{"formula": "germanium telluride (GeTe)", "sg": "#216", "xc": "optB88-vdW", "energy difference ΔE vs. the rock salt (B1) structure [meV atom⁻¹]": 264.6}